Calculated properties

* Zr2TiSnTe8 [P2/m], +1% uniaxial strain along [100]: PBE+D3(BJ) longest Te–X distance (X = first-shell neighbor) 3.044 Å, mean lateral strain ε_lat -0.189 %
* Cd4SSeTe2 [Pm, #6], biaxial ε_∥ = -1.5%, (001) plane: PBEsol longest Te–X distance (X = first-shell neighbor) 2.797 Å, lattice strain perpendicular to the (001) planes 1.658 %
* SnTe3Tl2 [C2/m, #12], biaxial ε_∥ = -1.2%, (001) plane: rev-vdW-DF2 longest Te–X distance (X = first-shell neighbor) 2.838 Å, lattice strain perpendicular to the (001) planes 0.879 %
* Mo3Te8W [Imm2, #44], biaxial ε_∥ = +2%, (010) plane: r2SCAN+rVV10 longest Te–X distance (X = first-shell neighbor) 2.742 Å, lattice strain perpendicular to the (010) planes -1.029 %
* Ge3Se3SnTe [Pm, #6], +0.75% [010] uniaxial strain: rev-vdW-DF2 longest Te–X distance (X = first-shell neighbor) 2.837 Å, mean lateral strain ε_lat -0.272 %
* Ge3SnTe4 [Pm, #6], biaxial ε_∥ = +2%, (001) plane: rev-vdW-DF2 longest Te–X distance (X = first-shell neighbor) 3.421 Å, lattice strain perpendicular to the (001) planes -0.674 %
* AgCd2FeTe4 [Cm, #8], biaxial ε_∥ = +3%, (001) plane: PBE longest Te–X distance (X = first-shell neighbor) 2.906 Å, lattice strain perpendicular to the (001) planes -3.666 %
* FeTe [Cmme, #67], biaxial ε_∥ = -1.2%, (001) plane: rev-vdW-DF2 longest Te–X distance (X = first-shell neighbor) 2.530 Å, lattice strain perpendicular to the (001) planes 0.937 %
* Pb4S2SeTe [Pmm2, #25], under 2 GPa: rev-vdW-DF2 longest Te–X distance (X = first-shell neighbor) 3.072 Å, volumetric strain -5.040 %
* Bi3SbSeTe5 [Pm, #6], -2.4% [100] uniaxial strain: PBE+D3(BJ) longest Te–X distance (X = first-shell neighbor) 3.296 Å, mean lateral strain ε_lat 0.812 %
* PbSeSnTe [P21/m, #11], biaxial ε_∥ = +1.2%, (100) plane: PBEsol longest Te–X distance (X = first-shell neighbor) 3.279 Å, lattice strain perpendicular to the (100) planes -0.770 %
* Cd4HgTe6Zn [Pm, #6], +2.25% [010] uniaxial strain: r2SCAN longest Te–X distance (X = first-shell neighbor) 2.867 Å, mean lateral strain ε_lat -0.744 %